[DFT-r2SCAN] monoclinic InPt8Rh4 (space group C2/m, no. 12): net magnetization = 0.47 μB/atom
[DFT-r2SCAN] Ni3Zn2Si (space group Cmmm): 450 nm reflectance = 38 %, 550 nm reflectance = 46 %, 633 nm reflectance = 53 %, 650 nm reflectance = 54 %
[r2SCAN+U+rVV10] trigonal VBiCsI6 (space group P312, no. 149): main component Vzz of the EFG tensor at Cs = -4.79 ×10²¹ V/m², EFG asymmetry parameter η at the Cs site = 0.00, Cs quadrupolar coupling constant CQ (absolute value) = 0.397 MHz, Cs NQR frequency ν_NQR (highest line) = 0.085 MHz, main component Vzz of the EFG tensor at Bi = 1.60 ×10²¹ V/m², EFG asymmetry parameter η at the Bi site = 0.00
[r2SCAN+rVV10] trigonal Nb3SBr3Cl4 (space group P3m1, no. 156): S quadrupolar coupling constant CQ (absolute value) = 3.00 MHz, S NQR frequency ν_NQR (highest line) = 1.50 MHz, main component Vzz of the EFG tensor at Br = -12.4 ×10²¹ V/m², EFG asymmetry parameter η at the Br site = 0.58, Br quadrupolar coupling constant CQ (absolute value) = 92.7 MHz, Br NQR frequency ν_NQR (highest line) = 48.9 MHz
[r2SCAN+rVV10 shifted to the HSE06 gap] C6H8KNO4 (space group C2/c): photon energy at which the direct absorption coefficient reaches 1 μm⁻¹ = 4.14 eV, computed E_onset − Eg = 0.02 eV, photon energy at which the direct absorption coefficient reaches 10 μm⁻¹ = 4.15 eV, α at 589 nm (direct transitions only) = 0.00 per μm, ideal solar cell efficiency for a 0.5 μm thick absorber with direct absorption only = 0.0 %
[DFT-r2SCAN] Ta2Co2Rh (space group P4/mbm): interband contribution to ε2 at 0.5 eV = 71, interband contribution to ε2 at 0.75 eV = 46, interband contribution to ε2 at 1 eV = 32, interband contribution to ε2 at 1.25 eV = 30, interband contribution to ε2 at 1.5 eV = 31, interband contribution to ε2 at 2 eV = 23
[DFT-r2SCAN] Cu2TiSn (space group P63/mmc): ρλ figure of merit along the worst transport axis = 41.7 ×10⁻¹⁶ Ω m²
[r2SCAN+rVV10] SnTe (space group Pnma): avg. Bader charge (Sn) = 0.65 e, avg. Bader charge (Te) = -0.65 e
[DFT-r2SCAN] cubic elemental potassium (space group Im-3m, no. 229): G = 1.3 GPa, tensile modulus = 3.4 GPa, Poisson ratio = 0.34, density ρ = 0.85 g/cc, bulk modulus (K) = 3.5 GPa, universal anisotropy = 5.3 [experiment: shear modulus = 1.27 GPa (bcc, 90 K), Young's modulus = 3.4 GPa, Poisson's ratio = 0.35 (bcc, polycrystal, derived from measured elastic moduli), density = 860 kg/m³ (at STP), bulk modulus = 3.33 GPa (cubic, 298 K)]
[DFT-r2SCAN] monoclinic Pt2GeSi2 (space group P21/m, no. 11): density of states at the Fermi level with spin-orbit coupling = 0.32 per eV per atom
[DFT-r2SCAN] rhombohedral Cu9LaCa2 (space group R-3m, no. 166): Fermi-level density of states = 0.51 per eV per atom
[DFT-r2SCAN] monoclinic ZnRh5 (space group C2/m, no. 12): unscreened plasma energy of the conduction electrons = 4.70 eV, minimum unscreened ħω_p over polarizations = 4.17 eV, lowest bulk plasmon energy = 23.58 eV, −ε1/ε2 at 633 nm = 1.0, solar absorptance αs (opaque) = 21 %, visible light transmittance of a 10 nm film = 15 %